Calculated properties

amorphous indium gallium oxide with an atomic In:Ga ratio of 1:2, O atom (neighbours Ga at 1.80 Å (which has 4 O), Ga at 1.87 Å (5 O), In at 2.19 Å (6 O); 2.49 Å from the defect) at an O vacancy (charge +2; the missing O was bonded to 2 In and 2 Ga; nearest metals In at 2.1 Å, Ga at 2.4 Å, Ga at 2.5 Å, In at 2.5 Å and Ga at 3.6 Å) by r2SCAN meta-GGA (remark: such values missed their lab check; a learned potential made the glass) => quadrupole coupling C_Q of ¹⁷O 6.73 MHz, field-gradient asymmetry η 0.64
benzene adsorbed on amorphous Al2O3 with 7.2 OH per nm², coverage 0.90 per nm², intact by r2SCAN+rVV10 (remark: one small patch, and a learned potential made the glass; the surface is metastable, as it has a lower form) => deformation energy of the surface 0.03 eV, deformation energy of the adsorbate 0.00 eV, interaction energy of the deformed adsorbate and surface -0.71 eV, nonlocal dispersion term of the adsorption energy -0.32 eV
amorphous indium zinc oxide with an atomic In:Zn ratio of 1:1, O atom (bonded to 3 In and 1 Zn; 2.82 Å from the defect) at an O vacancy holding one H (charge +1; as H on metal; the missing O was bonded to 1 In and 3 Zn; nearest metals Zn at 1.7 Å, In at 2.2 Å, Zn at 2.4 Å, Zn at 2.5 Å and In at 3.3 Å) by HSE06 on r2SCAN geometries (remark: such values missed their lab check; a learned potential made the glass) => quadrupole coupling C_Q of ¹⁷O 2.57 MHz
the gas-phase reaction SnCl3(OtBu) → SnCl3 + OtBu by a collision-limit estimate on ωB97M(2)//PBE0-D3(BJ) (remark: not checked against measurements) => log10 of an upper bound on the high-pressure rate constant in s⁻¹ (200 °C) -16.2, log10 of an upper bound on the high-pressure rate constant in s⁻¹ (300 °C) -9.9, log10 of an upper bound on the high-pressure rate constant in s⁻¹ (400 °C) -5.5
cubic cobalt monosilicide (CoSi) (P2_13, #198), C_{i} by RPBE (remark: not checked against measurements) => formation energy relative to that of C's most stable site (extreme Co-rich limit, where a native defect costs no energy) 1.69 eV, formation energy relative to that of C's most stable site (extreme Si-rich limit, where a native defect costs no energy) 0.61 eV, formation energy relative to that of C's most stable site (chemical potentials midway between their two extremes) 0.83 eV
tetragonal (P42/nmc) HfO2 with La on 6.25% of the cation sites, Ce on 3.12% of the cation sites and compensating vacancies on 1.56% of the O sites, stress-free, one quasi-random Hf29La2CeO63 cell by DFT (PBEsol) (remark: not checked against measurements; the tetragonal cell is distorted, and is tetragonal only on average) => shortest edge of the pseudocubic cell 5.108 Å, middle edge of the pseudocubic cell 5.122 Å, longest edge of the pseudocubic cell 5.156 Å
rock salt tantalum(IV) carbide (Fm-3m, #225) by RPBE//rev-vdW-DF2 (remark: not checked against measurements) => harmonic enthalpy of formation at 298 K -0.599 eV/atom
the gas-phase ion-pair formation e⁻ + YO(OH) → Y(OH)⁺ + O⁻ + e⁻ by r2SCAN-D4//ωB97X-D3(BJ) (remark: not checked against measurements) => thermochemical threshold energy at 0 K 10.95 eV
anatase titanium(IV) oxide (I4_1/amd, #141), V_{O}–V_{Ti} pair, charge -2, atom: O with 2 Ti at 1.82 Å, 2.0 Å from the defect by r2SCAN meta-GGA (remark: HSE06 may give another structure) => Bader charge of O (ground state) -1.00 e, change in the Bader charge of O (from the perfect crystal) 0.16 e
single Ag atom on freestanding monolayer h-BN with one N vacancy by r2SCAN+rVV10 (remark: this method missed its lab check) => binding energy (at its deepest site, against the free atom, positive if bound) 2.15 eV, energy relative to the free atom (at the transition state for passing through) 1.21 eV, energy relative to bulk Ag (at its deepest site) 1.01 eV, energy relative to bulk Ag (at the transition state for passing through) 4.38 eV, energy relative to an adatom on the pristine sheet (at its deepest site) -1.86 eV, energy relative to an adatom on the pristine sheet (at the transition state for passing through) 1.51 eV
the reaction Ta(CH3NCH2)* → Ta* + CH3NCH2* on N-terminated ε-TaN(10-11) by r2SCAN+rVV10//rev-vdW-DF2 (remark: this method puts whole depositions too far uphill) => reaction energy (each species adsorbed separately) 0.35 eV
fluorinated monoclinic HfO2(-111), with 18.3 F per nm², ligand transfer F* + Hhfac → hfac* + HF, which hands hfac to a top Hf atom (originally bonded to 5 F and 3 O), 1.31 nm² cell by transition-state theory on r2SCAN+rVV10 (remark: this method missed its lab check on barriers; the barrier may be largely the molecule's release from another site; the starting site has a lower form; the surface is metastable, as it has a lower form) => log10 of the rate of crossing the barrier in s⁻¹ (from the gas at 1 Torr, per free site, 150 °C) -5.7, log10 of the rate of crossing the barrier in s⁻¹ (from the gas at 1 Torr, per free site, 250 °C) -4.8, log10 of the rate of crossing the barrier in s⁻¹ (from the gas at 1 Torr, per free site, 350 °C) -4.2, log10 of the rate constant of crossing the barrier in s⁻¹ (from the adsorbed state, 150 °C) -1.7, log10 of the rate constant of crossing the barrier in s⁻¹ (from the adsorbed state, 250 °C) 1.1, log10 of the rate constant of crossing the barrier in s⁻¹ (from the adsorbed state, 350 °C) 2.9
decomposition of surface-bound CH2N to surface-bound HCN and hydrogen adatom on Ru(10-15) by RPBE//rev-vdW-DF2 (remark: not checked against measurements) => reaction energy (each species adsorbed separately) -0.49 eV
gas-phase reaction Mo((CH3)3CN)2(N(CH3)2)2 → Mo((CH3)3CN)(N(CH3)2)2 + (CH3)3CN by r2SCAN+rVV10//PBE0-D3(BJ) (remark: not checked against measurements; a ground state's spin is unsure; a species has a lower, rearranged form) => reaction enthalpy at 298 K 482.1 kJ/mol
2H-moly disulfide (P6_3/mmc, #194), H_{i}, 2H polytype, at the measured lattice, charge +1, atom: S with 1 H at 1.37 Å and 3 Mo at 2.37 Å, 1.4 Å from the defect by r2SCAN meta-GGA => Bader charge of S (ground state) -0.50 e, change in the Bader charge of S (from the perfect crystal) 0.12 e
bare TiN(100), reaction Mo(PhEt)2 → Mo(PhEt)* + PhEt* (Mo(PhEt)2 = bis(ethylbenzene)molybdenum) at a full inhibitor layer of butanethiol (bound by BuSH → C4H9S* + ½ H2; 5.6 per nm²), 1.78 nm² cell, gas at 10 Pa by transition-state theory on optB88-vdW//r2SCAN+rVV10 (remark: not checked against measurements; a structure isn't fully relaxed; from a constrained structure, not a true saddle; its electronic state is in doubt; the inhibitors move aside, over an unknown barrier; the reference layer relaxed to a lower form; with estimated vibrations) => log10 of the rate constant of the reaction from the adsorbed state in s⁻¹ (250 °C) -82.6